DFT results

We ran r²SCAN+rVV10 on monoclinic C13H22O3 (P2_1, No. 4) and found that its [10−1] hole mass is 7.2 m_e and its b-axis hole mass mh,b is 17 m_e.